Simulation summary

formula & method & remark & rate constant k(25 °C) per path for hops along the step's lower edge [s⁻¹] & rate constant k(100 °C) per path for hops along the step's lower edge [s⁻¹] & rate constant k(250 °C) per path for hops along the step's lower edge [s⁻¹] & rate constant k(400 °C) per path for hops along the step's lower edge [s⁻¹] \\
\hline
one adsorbed zinc atom at a step with a triangular microfacet (B type) on the (111) surface of copper & transition-state theory on PBEsol with r²SCAN+rVV10's prefactor & the same calculation in r2SCAN+rVV10 missed its lab check on barriers & 1.7e+07 & 1.8e+08 & 2.7e+09 & 1.2e+10 \\
single Cu adatom at a type-A step edge (square microfacet) of Hf(0001) & transition-state theory on PBEsol & the same calculation in r2SCAN+rVV10 missed its lab check on barriers & 110000 & 3.4e+06 & 1.7e+08 & 1.5e+09 \\
single Sb adatom at a type-A step edge (square microfacet) of Ag(111) & transition-state theory on PBEsol with r²SCAN+rVV10's prefactor & the same calculation in r2SCAN+rVV10 missed its lab check on barriers & 120000 & 3.6e+06 & 1.7e+08 & 1.4e+09 \\
single Cr adatom at a close-packed step on vicinal Ir(100) & transition-state theory on r²SCAN+rVV10 & this method missed its lab check on barriers & 310 & 36000 & 8.2e+06 & 1.7e+08 \\
single Rh adatom at a type-A step edge (square microfacet) of Pd(111) & transition-state theory on RPBE with PBEsol's prefactor & the same calculation in r2SCAN+rVV10 missed its lab check on barriers; the adatom is metastable, as it's lower once it enters or rearranges the surface; the slab's magnetism may be an artefact & 2200 & 160000 & 2.1e+07 & 3.2e+08 \\